Task: estimate the SevenNet-0 (machine-learned potential) result for rhombohedral ordered In₀.₆Al₀.₄As₀.₂Sb₀.₈ [R3m, No. 160] ((101̄0) in-plane biaxial strain of +2%, no out-of-plane cell relaxation) (remark: without LO-TO splitting).
Answer: highest optical phonon frequency at Γ 286 cm-1

Task: estimate the DFT-r2SCAN result for orthorhombic ordered In₀.₇₅Ga₀.₂₅S [Cmcm, No. 63].
Answer: formation energy -0.65 eV/atom

Q: What does DFT-HSE06 give for orthorhombic Ti₂Si [Immm, No. 71] (remark: doubtful: it includes the strain energy of another functional's geometry)?
A: The formation energy is -0.53 eV/atom.

Q: What does DFT-HSE06 give for trigonal CsGeSbI₆ [P312, No. 149]?
A: The calculated E_g^dir is 3.101 eV.